Computed values

PBEsol+D3(BJ) run on SrCu (R3̄m, rhombohedral), under biaxial strain of +1.5% in the (0001) plane finished: DOS within ~0.2 eV of E_F = 0.573 states/eV per atom, Fermi-surface average of v_F = 4.975 10⁵ m/s
DFT (LDA) run on ScNi4Zn (F-43m), +1.5% biaxial strain in the (001) plane finished: DOS within ~0.2 eV of E_F = 0.658 states/eV per atom
rev-vdW-DF2 run on InNbS₃ (P2₁/m, monoclinic) finished: DOS within ~0.2 eV of E_F = 0.205 states/eV per atom
DFT-r2SCAN run on Mg₂PtPd₃ (Cmmm, orthorhombic), under biaxial strain of +0.75% in the (001) plane finished: DOS within ~0.2 eV of E_F = 0.404 states/eV per atom, strain energy = 0.474 meV atom⁻¹, average in-plane stress (σ_xx + σ_yy)/2 (tensile > 0) = 0.731 GPa
r²SCAN+D3(BJ)-ATM run on Hf₅ZrGa₂O₂ (Amm2, orthorhombic) finished: DOS within ~0.2 eV of E_F = 0.453 states/eV per atom
DFT-r2SCAN run on CuO (P4₂/mmc, tetragonal), under biaxial strain of +0.75% in the (110) plane finished: DOS within ~0.2 eV of E_F = 0.543 states/eV per atom, Fermi-surface average of v_F = 3.047 10⁵ m/s, strain energy = 0.516 meV atom⁻¹, average in-plane stress (σ_xx + σ_yy)/2 (tensile > 0) = 0.990 GPa
WC run on LaPtAuGa₂ (P4/nmm, tetragonal) finished: DOS within ~0.2 eV of E_F = 0.535 states/eV per atom
DFT-PBEsol run on Pb4CuSe2Te3 (I4mm) finished: DOS within ~0.2 eV of E_F = 0.453 states/eV per atom
SOGGA11 run on W2CoNi2Si4 (P3m1) finished: DOS within ~0.2 eV of E_F = 0.400 states/eV per atom
DFT-PBEsol run on Sb4SSe5 (C2/m), -2.4% biaxial strain in the (001) plane finished: DOS within ~0.2 eV of E_F = 0.221 states/eV per atom, strain energy = 7.290 meV atom⁻¹, average in-plane stress (σ_xx + σ_yy)/2 (tensile > 0) = -1.710 GPa
DFT-HSE06 run on YNiAl4Sn2 (R-3m), on the lattice of YNiAl4Ge2 finished: DOS within ~0.2 eV of E_F = 0.169 states/eV per atom
OFR2 run on Co₅Fe (Cmmm, orthorhombic) finished: DOS within ~0.2 eV of E_F = 0.853 states/eV per atom, spin polarization ratio near the Fermi energy = -67.14 %, maximum site-projected spin moment = 2.728 μB
AM05 run on PdNi₃Au₃In₃ (P3m1, trigonal) finished: DOS within ~0.2 eV of E_F = 0.540 states/eV per atom
DFT-PBEsol run on TiWCo₆ (Fm3̄m, cubic) finished: DOS within ~0.2 eV of E_F = 0.985 states/eV per atom, G_VRH = 157.8 GPa, VRH Young's modulus = 397.8 GPa, second-order elastic constant C11 = 424.0 GPa, second-order elastic constant C12 = 203.7 GPa, second-order elastic constant C44 = 200.7 GPa
DFT-r2SCAN run on Nb₃Ir (Pm3̄n, cubic) finished: DOS within ~0.2 eV of E_F = 0.602 states/eV per atom
HSE12+SOC run on Ti₂MnRh₂CuGa₂ (P4̄m2, tetragonal) finished: DOS within ~0.2 eV of E_F = 0.221 states/eV per atom
DFT-PBEsol run on cubic Laves phase PuPt₂ finished: DOS within ~0.2 eV of E_F = 2.624 states/eV per atom, spin polarization ratio near the Fermi energy = 86.69 %, maximum site-projected spin moment = 5.114 μB
DFT-PBEsol run on La₂NiAgGe₄ (Amm2, orthorhombic) finished: DOS within ~0.2 eV of E_F = 0.363 states/eV per atom
AM05 run on LaAu₂Li₂ (I4/mmm, tetragonal), under biaxial strain of -0.8% in the (001) plane finished: DOS within ~0.2 eV of E_F = 0.469 states/eV per atom, strain energy = 0.721 meV atom⁻¹, average in-plane stress (σ_xx + σ_yy)/2 (tensile > 0) = -0.725 GPa
DFT-HSE06 run on TaWCo₆ (Pmm2, orthorhombic), under biaxial strain of -2% in the (001) plane (remark: doubtful: the cells may be in different spin or electronic states, so their differences needn't come from the stated change) finished: DOS within ~0.2 eV of E_F = 0.427 states/eV per atom, spin polarization ratio near the Fermi energy = -20.56 %, maximum site-projected spin moment = 1.483 μB
DFT (LDA) run on TiNb₃CN₃ (P3m1, trigonal), -2.4% axial strain in the [112̄0] direction finished: DOS within ~0.2 eV of E_F = 0.413 states/eV per atom
DFT-r2SCAN run on Ru₆CoNi₃ (P4mm, tetragonal) finished: DOS within ~0.2 eV of E_F = 1.156 states/eV per atom, spin polarization ratio near the Fermi energy = -1.42 %, maximum site-projected spin moment = 1.725 μB
DFT-r2SCAN run on Ti₄PdCu (P4/mmm, tetragonal) finished: DOS within ~0.2 eV of E_F = 0.529 states/eV per atom, G_VRH = 57.04 GPa, VRH Young's modulus = 150.9 GPa, second-order elastic constant C11 = 233.3 GPa, second-order elastic constant C12 = 65.60 GPa, second-order elastic constant C13 = 126.5 GPa
DFT (LDA) run on 1T-NbSe2 (P-3m1), +1.2% uniaxial strain along [11-20] finished: DOS within ~0.2 eV of E_F = 0.550 states/eV per atom, Fermi-surface average of v_F = 5.067 10⁵ m/s, strain energy = 1.306 meV atom⁻¹, uniaxial stress (tension positive) = 1.641 GPa
r²SCAN+rVV10 run on TiPt₂SSe₅ (P3m1, trigonal) finished: DOS within ~0.2 eV of E_F = 0.127 states/eV per atom
DFT-r2SCAN run on Hf2InN (P63/mmc) finished: DOS within ~0.2 eV of E_F = 0.342 states/eV per atom
DFT-PBEsol run on Ba₂OsP₂ (I4/mmm, tetragonal) finished: DOS within ~0.2 eV of E_F = 0.483 states/eV per atom, spin polarization ratio near the Fermi energy = -34.10 %, maximum site-projected spin moment = 0.267 μB
DFT-r2SCAN run on Ba₂Au₄Zn₃Ga (P4̄m2, tetragonal), +4.5% equibiaxial strain in (001), other strain components zero finished: DOS within ~0.2 eV of E_F = 0.397 states/eV per atom, average in-plane stress (σ_xx + σ_yy)/2 (tensile > 0) = 4.914 GPa
HISS run on Co₅Pd (P3̄m1, trigonal) (remark: doubtful: the average over energy may be far from the value at the Fermi level itself, and can even change the other way) finished: DOS within ~0.2 eV of E_F = 0.172 states/eV per atom, spin polarization ratio near the Fermi energy = 15.39 %
DFT-PBEsol run on Sc₄RuCo₃ (P4/mmm, tetragonal) (remark: doubtful: the k-mesh, or the interpolation on it, may be too coarse) finished: DOS within ~0.2 eV of E_F = 0.371 states/eV per atom
LAK run on NbSe (P4/nmm, tetragonal) finished: DOS within ~0.2 eV of E_F = 0.787 states/eV per atom
DFT-r2SCAN run on Pd4Ag5 (Immm), -3% biaxial strain in the (100) plane finished: DOS within ~0.2 eV of E_F = 0.343 states/eV per atom, strain energy = 19.59 meV atom⁻¹, average in-plane stress (σ_xx + σ_yy)/2 (tensile > 0) = -6.494 GPa